Computed values

With r²SCAN, we obtain for Co1 Ge2 Sc1 Zr1 (space group C2/m, No. 12) a mean Sc Bader volume of 10.9 Å^3, a mean Zr Bader volume of 16.6 Å^3, a mean Co Bader volume of 14.7 Å^3 and a mean Ge Bader volume of 21.0 Å^3.

With r²SCAN, we obtain for Bi1 Pd2 Ti1 (space group P4/mmm, No. 123) a cell volume per atom of 18 A^3/atom.

With r²SCAN, we obtain for Mg1 Pt6 Sb1 (space group P4/mmm, No. 123) a ρ × λ (worst axis) of 17.9 ×10⁻¹⁶ Ω m².

With r²SCAN, we obtain for Ag1 Nb3 O8 (space group P2<sub>1</sub>/c, No. 14) an E<sub>hull</sub> of 0.0 meV/atom, a cohesion energy of 6.30 eV per atom and a D<sub>calc</sub> of 5.67 g/cm^3.

With r²SCAN, we obtain for Ag1 Ca3 Cu3 (space group C2/m, No. 12) a ⟨q<sub>Bader</sub>⟩(Ca) of 1.33 e, a ⟨q<sub>Bader</sub>⟩(Cu) of -1.04 e and a ⟨q<sub>Bader</sub>⟩(Ag) of -0.86 e.

Calculations on PdCu6Zn2 (space group Immm) with r²SCAN yield an Im ε<sub>inter</sub> at ħω = 3 eV of 7.0 and an Im ε<sub>inter</sub> at ħω = 5 eV of 6.5.

With r²SCAN, we obtain for Ba2MgAu3Ge4 (space group P-4m2) an Im ε<sub>inter</sub> at ħω = 3 eV of 12 and an Im ε<sub>inter</sub> at ħω = 5 eV of 6.5.

With r²SCAN, we obtain for EuCrPoO6 (space group P-31c) a zz component of the O electric-field-gradient tensor in its principal axis system of 10.1 ×10²¹ V/m², a η of the EFG at O of 0.70, a modulus of the oxygen nuclear quadrupole coupling e²Qq/h of 6.28 MHz and a highest pure quadrupole resonance frequency of oxygen of 1.75 MHz.

With r²SCAN, we obtain for Al5 La2 Pt4 (space group Fmmm, No. 69) a zz component of the La electric-field-gradient tensor in its principal axis system of 16.1 ×10²¹ V/m², a η of the EFG at La of 0.40, a modulus of the lanthanum nuclear quadrupole coupling e²Qq/h of 80.1 MHz and a highest pure quadrupole resonance frequency of lanthanum of 16.9 MHz.

With r2SCAN+rVV10, we obtain for C22H32CoN2O10 (space group P1) a 2p orbital population per C atom (occupied states) of 2.7, a C 2p-band center vs. VBM (occupied states) of -5.55 eV, a 2p orbital population per O atom (occupied states) of 4.8 and an O 2p-band center vs. VBM (occupied states) of -4.83 eV.

With r2SCAN+U, we obtain for Na5 O12 Pu3 (space group P-62m, No. 189) a cell volume per atom of 14 A^3/atom.

With r²SCAN, we obtain for Pt9 Sn2 Ta1 (space group P4/mmm, No. 123) an optical dielectric constant (real part, 633 nm) of 20 and an imaginary part of the relative permittivity at 633 nm of 33.